DFT (PBEsol) gives cubic Sr$_2$CaMoO$_6$ in Fm$\bar{3}$m (remark: without LO-TO splitting) a maximum zone-center phonon frequency (no LO-TO splitting) of 856 cm^-1.

DFT (PBEsol) gives orthorhombic In$_2$GaAsSb$_2$ in Imm2 (+2.4% (010) biaxial strain) (remark: without LO-TO splitting) a maximum zone-center phonon frequency (no LO-TO splitting) of 209 cm^-1.

vdW-DF2 predicts that cubic Li$_2$PdIn in F$\bar{4}$3m (using the Li$_2$PdAl cell parameters) (remark: without LO-TO splitting) has a maximum zone-center phonon frequency (no LO-TO splitting) of 411 cm^-1.

PET-OMAD-S (machine-learned potential) gives monoclinic MgAl$_4$ZrN$_6$ in Cm (remark: without LO-TO splitting) a maximum zone-center phonon frequency (no LO-TO splitting) of 742 cm^-1.

MACE-MPA-0 (machine-learned potential) predicts that β-KBiS$_2$ (remark: without LO-TO splitting) has a maximum zone-center phonon frequency (no LO-TO splitting) of 237 cm^-1.

r2SCAN meta-GGA predicts that GaAlAsSb in P3m1 (remark: without LO-TO splitting) has a maximum zone-center phonon frequency (no LO-TO splitting) of 325 cm^-1.

MACE-MPA-0 (machine-learned potential) predicts that tetragonal MoCoAl$_2$ in P4/mmm (remark: without LO-TO splitting) has a maximum zone-center phonon frequency (no LO-TO splitting) of 311 cm^-1.

optB88-vdW gives tetragonal ordered CdSe$_{0.5}$Te$_{0.5}$ in P$\bar{4}$m2 (+1% (001) biaxial strain) (remark: without LO-TO splitting) a maximum zone-center phonon frequency (no LO-TO splitting) of 158 cm^-1.